{"compound": "KAl8SnBi2Sb7", "space_group": "R3m", "system": "temperature: 300", "method": "Boltzmann equation in r²SCAN", "mean relative phonon linewidth at 300 K (r2SCAN) [%]": 0.5, "wave-like tunneling fraction of the lattice thermal conductivity at 300 K from the Boltzmann transport equation with r2SCAN [%]": 1.49}
{"compound": "BeNd2O4", "space_group": "Pna2_1, #33", "system": "temperature: 300", "method": "Boltzmann equation in r²SCAN", "mean relative phonon linewidth at 300 K (r2SCAN) [%]": 5.5, "wave-like tunneling fraction of the lattice thermal conductivity at 300 K from the Boltzmann transport equation with r2SCAN [%]": 62.00}
{"compound": "V3Hg2AgSr2O12", "space_group": "I4_1/acd, #142", "system": "temperature: 300", "method": "Boltzmann equation in r²SCAN", "mean relative phonon linewidth at 300 K (r2SCAN) [%]": 9.6}
{"compound": "VF2", "space_group": "Pa-3", "system": "temperature: 300", "method": "Boltzmann equation in r²SCAN", "mean relative phonon linewidth at 300 K (r2SCAN) [%]": 1.0, "wave-like tunneling fraction of the lattice thermal conductivity at 300 K from the Boltzmann transport equation with r2SCAN [%]": 2.50}
{"compound": "InHg2CuTe4", "space_group": "I-42m, #121", "system": "temperature: 300", "method": "Boltzmann equation in r²SCAN", "mean relative phonon linewidth at 300 K (r2SCAN) [%]": 4.2, "wave-like tunneling fraction of the lattice thermal conductivity at 300 K from the Boltzmann transport equation with r2SCAN [%]": 5.80}
{"compound": "TlHf2V3O12", "space_group": "R-3c", "system": "temperature: 300", "method": "Boltzmann equation in r²SCAN", "mean relative phonon linewidth at 300 K (r2SCAN) [%]": 14.4}
{"compound": "MgCu7Ge8O24", "space_group": "P2/m, #10", "system": "temperature: 300", "method": "Boltzmann equation in r²SCAN", "mean relative phonon linewidth at 300 K (r2SCAN) [%]": 2.2, "wave-like tunneling fraction of the lattice thermal conductivity at 300 K from the Boltzmann transport equation with r2SCAN [%]": 8.00}
{"compound": "LiVS2", "space_group": "P31m", "method": "Boltzmann equation in r²SCAN", "mean relative phonon linewidth at 300 K (r2SCAN) [%]": 2.6}